First-principles data

Compound & Case & Method & Remark & Result \\
\hline
polar Pca2₁ phase of Hf0.5Zr0.5O2 with 3.12 cat.% Mg and 3.12 cat.% W & 0 GPa, Hf15Zr15MgWO64 quasirandom supercell, single configuration & r2SCAN meta-GGA & not checked against measurements & direction-averaged optical permittivity 4.90 \\
amorphous SiO2 with 1.4 free OH per nm² & etch step (*O)3Si(OH) + HF(g) → (*O)3SiF + H2O(g) (HF replacing OH), at the Si that starts bonded to O at 1.62, O at 1.64, O at 1.64 and O at 1.66 Å, whose 1.62 Å bond breaks, 1.45 nm² cell & r²SCAN+rVV10 & not checked against measurements; one patch of a glass that a learned potential made; one site of one small amorphous model; the surface is metastable, as it has a lower form & initial-state adsorption energy Ead (negative for binding) -0.46 eV \\
4H-CSi & substitutional Pd impurity at the C site (Pd_{C}), 4H structure, h site of the C sublattice, defect charge +2, scattering by free carriers omitted, mean over directions & r²SCAN + T-matrix and Boltzmann transport & this method missed its lab check on dopants that give free carriers; the defect's scattering is probably a little low; rough, as it's largely extrapolated to long waves & lattice thermal conductivity κL (300 K, 1e21 defects/cm³) 40.4 W/(m K) \\
water interstitial (H2O or 2 OH) in amorphous In-Ga-Zn oxide of atomic ratio In:Ga:Zn = 1:3:6 & at a site beside a void where it rests at charge 0 as two hydroxyls, with O bonded to Zn at 2.01 Å, Zn at 2.22 Å, In at 2.28 Å, and O bonded to Ga at 2.06 Å, In at 2.17 Å, In at 2.20 Å, Fermi level at the conduction band minimum, against water vapour & r2SCAN meta-GGA & a learned potential made the glass; not checked against measurements, and a related check on crystals missed; without dispersion; one site in one model & formation energy in charge state 0 -1.05 eV \\
gas-phase reaction CH3CCN(CH3)CH3 → CH3N(CH3)CCCH2 + H & - & ωB97M(2)//PBE0-D3(BJ) & not checked against measurements & reaction enthalpy at 298 K 369.9 kJ mol⁻¹ \\
rutile TiO2 with 2 Ti replaced by Al and 1 oxygen vacancy in a supercell of 16 formula units & (110) film with 50% of its lattice mismatch to IrO2 taken up as strain, most stable arrangement identified, monoclinic Cm, axes as in ideal rutile, taking a ≤ b & r²SCAN+rVV10 & not checked against measurements; the rutile cell can't hold a distortion that may lower it; for one orientation of the dopants & a-axis length 4.515 Å; unit-cell dimension b 4.515 Å; length of lattice vector c 3.051 Å; V/f.u. 31.09 Å³; maximum absolute deviation of the lattice angles α, β, γ from 90° 0.9 degrees \\
CCCCC(ads) on Al3Ta(110) with Al termination & - & rev-vdW-DF2 & this method missed its lab check & formation energy referenced to gas-phase CH4 and H2 9.33 eV \\
H-terminated Si(100)-(2×1), one H per surface dimer atom & reaction Si-H* + EtOH → Si-OEt* + H2 (EtOH = ethanol), 1.18 nm² supercell & optB88-vdW//r²SCAN+rVV10 & r2SCAN+rVV10 missed its lab check on barriers & transition-state energy relative to the adsorbed state 1.42 eV; energy of the transition state with respect to the separated reactants 1.03 eV \\